First-principles data

(211) cubic scandium dodecaboride surface / r2SCAN meta-GGA / surface energy per unit area: 3.01 J/m^2